{"compound": "gaseous RhHCl⁻", "system": "triplet, anion of: chlorohydridorhodium", "method": "ωB97X-D3(BJ)", "Rh–H separation [Å]": 1.647, "Rh–Cl separation [Å]": 2.443, "bond angle ∠(Cl–Rh–H) [deg]": 180}
{"compound": "gaseous RhH(CO)3⁺", "system": "doublet, cation of: tricarbonylhydridorhodium", "method": "ωB97X-D3(BJ)", "Rh–H separation [Å]": 1.555, "minimum Rh–C distance between central atom and ligand [Å]": 1.993, "longest center-to-ligand Rh–C distance [Å]": 2.124, "θ_min(C–Rh–C) [deg]": 98, "widest C–Rh–C angle [deg]": 164, "smallest C–Rh–H bond angle [deg]": 82}
{"compound": "abstraction reaction RhH(CO)₄ + H → Rh(CO)₄ + H₂ in the gas phase", "method": "ωB97X-D3(BJ)", "d(Rh-H) for the reacting bond of reactant 1 [Å]": 1.58, "MBO of the reacting Rh–H bond in reactant 1": 0.78, "net charge on the Rh atom in reactant 1 by Hirshfeld partitioning [e]": 0.16}
{"compound": "gaseous RhH(chd)", "system": "name: (1,3-cyclohexadiene)hydridorhodium", "method": "ωB97X-D3(BJ)", "central atom–ligand distance d(Rh–H) [Å]": 1.597, "minimum Rh–C distance between central atom and ligand [Å]": 2.027, "longest center-to-ligand Rh–C distance [Å]": 2.308, "H-Rh-chd angle [degrees]": 132}
{"compound": "gaseous RhH(PF3)3⁻", "system": "doublet, anion of: hydridotris(trifluorophosphine)rhodium", "method": "ωB97X-D3(BJ)", "Rh–H separation [Å]": 1.597, "central atom–ligand distance d(Rh–P) [Å]": 2.163, "bond angle ∠(H–Rh–P) [deg]": 89, "angle between two Rh–P bonds [deg]": 120}
{"compound": "the gas-phase ligand exchange RhCl(CO)2 + SiH2Cl2 → RhH(CO)2 + SiHCl3", "method": "ωB97X-D3(BJ)", "length of the newly formed Rh–H bond in the first product [Å]": 1.52, "MBO of the newly formed Rh–H bond in product 1": 0.92, "partial atomic charge (Hirshfeld) on Rh in product 1 [e]": 0.08, "distance between the newly bonded Si and Cl atoms in the second product [Å]": 2.03, "Si–Cl Mayer bond order in the second product (new bond)": 1.22, "q_Hirshfeld(Si) in product 2 [e]": 0.35}
{"compound": "gas-phase ligand exchange Rh(acac)(cod) + BH3 → RhH(cod) + BH2OC(CH3)(CHC(CH3)(O))", "system": "acac: acetylacetonate, cod: 1,5-cyclooctadiene", "method": "ωB97X-D3(BJ)", "length of the newly formed Rh–H bond in the first product [Å]": 1.59, "MBO of the newly formed Rh–H bond in product 1": 0.89, "partial atomic charge (Hirshfeld) on Rh in product 1 [e]": 0.26, "distance between the newly bonded B and O atoms in the second product [Å]": 1.53, "B–O Mayer bond order in the second product (new bond)": 1.58, "q_Hirshfeld(B) in product 2 [e]": 0.06}